Mg2SbN3 (P42/mnm) (ion: Mg, by: vacancy, directions: 1) was studied in a learned potential (on structures that it relaxed and DFT didn't), where its activation energy for magnesium migration by the vacancy mechanism along the most favourable path, from a machine-learned interatomic potential equals 1.29 eV.

Within a learned potential (on structures that it relaxed and DFT didn't), zinc-blende MgSe (F-43m) (ion: Mg, by: vacancy, directions: 1) is found to have an activation energy for magnesium migration by the vacancy mechanism along the most favourable path, from a machine-learned interatomic potential of 0.78 eV.

Mg4P2Te (Fd-3m) (ion: Mg, by: vacancy, directions: 1) was studied in a learned potential (on structures that it relaxed and DFT didn't), where its activation energy for magnesium migration by the vacancy mechanism along the most favourable path, from a machine-learned interatomic potential equals 0.54 eV.